Simulation summary

Within SOGGA11, WMoRu5Ir in C2 (remark: doubtful: it includes the strain energy of another functional's geometry) is found to have a ΔE relative to the Amm2 configuration of 0.306 meV per atom.

Within BLYP, VMoB$_{2}$ in Cc (remark: doubtful: it includes the strain energy of another functional's geometry) is found to have a ΔE relative to the Amm2 configuration of 13.86 meV per atom.

Within r2SCAN+SOC, ordered Ta$_{1.5}$Nb$_{0.5}$Ru in C2/m (remark: doubtful: it includes the strain energy of another functional's geometry) is found to have a ΔE relative to the Amm2 configuration of -0.446 meV per atom.

Within HSE06, Mg3Y2CuAu in P1 (remark: doubtful: it includes the strain energy of another functional's geometry) is found to have a ΔE relative to the Amm2 configuration of 0.747 meV per atom.

Within MS-B86bl, Nb$_{3}$VAu$_{2}$ in P1 (remark: doubtful: it includes the strain energy of another functional's geometry) is found to have a ΔE relative to the Amm2 configuration of 9.003 meV per atom.

Within HSE06, CaY2Au2AgIn3 in Cm (remark: doubtful: it includes the strain energy of another functional's geometry) is found to have a ΔE relative to the Amm2 configuration of -4.349 meV per atom.

Within PET-OMat-S (machine-learned potential), Mg$_{2}$Cd$_{2}$S$_{3}$Se in Cmm2 is found to have a ΔE relative to the Amm2 configuration of -0.885 meV per atom.

Within HSE06, HfZr$_{3}$Mo$_{2}$Si$_{4}$ in Imma (remark: doubtful: it includes the strain energy of another functional's geometry) is found to have a ΔE relative to the Amm2 configuration of 0.145 meV per atom.

Within HSE06, GaAl$_{3}$SbPAs$_{2}$ in Imm2 (Imm2 ordering, 100% unlike pairs) is found to have a ΔE relative to the Amm2 configuration of 7.300 meV per atom.

TaWRh$_{4}$Ni$_{2}$ in P1 was studied in HSE06 (remark: doubtful: it includes the strain energy of another functional's geometry), where its ΔE relative to the Amm2 configuration equals 5.253 meV per atom.

HfSi$_{3}$C$_{4}$ in Amm2 (Pm-ordered) was studied in LDA, where its ΔE relative to the Amm2 configuration equals 0.001 meV per atom.

CaMgZn2Se4 in Pm was studied in r²SCAN, where its ΔE relative to the Amm2 configuration equals -11.84 meV per atom.

Pb1 Pt3 Sb1 Zn1 in P1 was studied in SevenNet-l3i5 (machine-learned potential) (remark: doubtful: it relaxed to a cell whose proportions differ from the given one's by over 8%), where its ΔE relative to the Amm2 configuration equals -8.365 meV per atom.

Fe$_{2}$CoNiB$_{4}$ in Pm (Pm-ordered) was studied in RPA@PBEsol (remark: doubtful: it includes the strain energy of another functional's geometry), where its ΔE relative to the Amm2 configuration equals -3.951 meV per atom.

InGa2BP4 in Imm2 was studied in GFN1-xTB (tight binding), where its ΔE relative to the Amm2 configuration equals -19.52 meV per atom.

Within PBEsol, TaV$_{3}$Ir$_{2}$Co$_{4}$ in Cmmm (remark: doubtful: the cells may differ in a second way, such as a distortion that only some of them made, so their differences needn't come from the stated change) is found to have a ΔE relative to the Amm2 configuration of -24.71 meV per atom.

GeSn$_{3}$TeSe$_{3}$ in Imma (Imma ordering, 42% unlike pairs) was studied in PET-OMAD-S (machine-learned potential) (remark: doubtful: the cells may differ in a second way, such as a distortion that only some of them made, so their differences needn't come from the stated change), where its ΔE relative to the Amm2 configuration equals 12.35 meV per atom.

Within HSE03, Cd3HgSeS3 in Imm2 (remark: doubtful: it includes the strain energy of another functional's geometry) is found to have a ΔE relative to the Amm2 configuration of 4.352 meV per atom.

Within RPA@r2SCAN, ordered Sc$_{0.25}$Al$_{0.75}$N in P$\bar{4}$3m is found to have a ΔE relative to the Amm2 configuration of -4.926 meV per atom.